Calculated properties

Mg4RhPtSi2 [P-6m2]
functional: DFT-r2SCAN
ε2 at 3 eV excluding the intraband (Drude) term: 11
ε2 at 5 eV excluding the intraband (Drude) term: 7.8

Y2ZrZn6 [P6/mmm]
functional: DFT-r2SCAN
ε2 at 3 eV excluding the intraband (Drude) term: 6.9
ε2 at 5 eV excluding the intraband (Drude) term: 9.7

Ti3IrO [Cmcm]
functional: DFT-r2SCAN
ε2 at 0.5 eV excluding the intraband (Drude) term: 62
ε2 at 0.75 eV excluding the intraband (Drude) term: 43
ε2 at 1 eV excluding the intraband (Drude) term: 38
ε2 at 1.25 eV excluding the intraband (Drude) term: 34
ε2 at 1.5 eV excluding the intraband (Drude) term: 30
ε2 at 2 eV excluding the intraband (Drude) term: 21

Ir5In2Sn5 [I4mm]
functional: DFT-r2SCAN
ε2 at 3 eV excluding the intraband (Drude) term: 14
ε2 at 5 eV excluding the intraband (Drude) term: 13

PdCu3Zn [C2/m]
functional: DFT-r2SCAN
ε2 at 0.5 eV excluding the intraband (Drude) term: 43
ε2 at 0.75 eV excluding the intraband (Drude) term: 9.7
ε2 at 1 eV excluding the intraband (Drude) term: 16
ε2 at 1.25 eV excluding the intraband (Drude) term: 20
ε2 at 1.5 eV excluding the intraband (Drude) term: 13
ε2 at 2 eV excluding the intraband (Drude) term: 9.5

Y2Ni4CuGa3 [P-4m2]
functional: DFT-r2SCAN
ε2 at 3 eV excluding the intraband (Drude) term: 9.0
ε2 at 5 eV excluding the intraband (Drude) term: 5.8

Sr3Au4Sn2 [C2/m]
functional: DFT-r2SCAN
ε2 at 3 eV excluding the intraband (Drude) term: 6.8
ε2 at 5 eV excluding the intraband (Drude) term: 5.4

Sr2BiO4 [Pbam]
functional: DFT-r2SCAN
ε2 at 0.5 eV excluding the intraband (Drude) term: 0.01
ε2 at 0.75 eV excluding the intraband (Drude) term: 0.00
ε2 at 1 eV excluding the intraband (Drude) term: 0.00
ε2 at 1.25 eV excluding the intraband (Drude) term: 0.00
ε2 at 1.5 eV excluding the intraband (Drude) term: 0.00
ε2 at 2 eV excluding the intraband (Drude) term: 0.01

Sr2AgZn3 [Cm]
functional: DFT-r2SCAN
ε2 at 0.5 eV excluding the intraband (Drude) term: 93
ε2 at 0.75 eV excluding the intraband (Drude) term: 53
ε2 at 1 eV excluding the intraband (Drude) term: 35
ε2 at 1.25 eV excluding the intraband (Drude) term: 25
ε2 at 1.5 eV excluding the intraband (Drude) term: 20
ε2 at 2 eV excluding the intraband (Drude) term: 16

Mn3S4 [Fd-3m]
functional: DFT-r2SCAN
ε2 at 0.5 eV excluding the intraband (Drude) term: 37
ε2 at 0.75 eV excluding the intraband (Drude) term: 12
ε2 at 1 eV excluding the intraband (Drude) term: 5.1
ε2 at 1.25 eV excluding the intraband (Drude) term: 5.5
ε2 at 1.5 eV excluding the intraband (Drude) term: 5.9
ε2 at 2 eV excluding the intraband (Drude) term: 5.1

Y3Mg3RhPd2 [P-62m]
functional: DFT-r2SCAN
ε2 at 3 eV excluding the intraband (Drude) term: 11
ε2 at 5 eV excluding the intraband (Drude) term: 4.1

Zr2TaRu3 [Cmmm]
functional: DFT-r2SCAN
ε2 at 3 eV excluding the intraband (Drude) term: 22
ε2 at 5 eV excluding the intraband (Drude) term: 15